[PBE0-D3(BJ)//ωB97X-D3(BJ)] I⁻ production by DEA to gas-phase SiHCl₂I with SiHCl₂ as the neutral fragment (remark: not checked against measurements): thermochemical threshold E_th(0 K) = 0.14 eV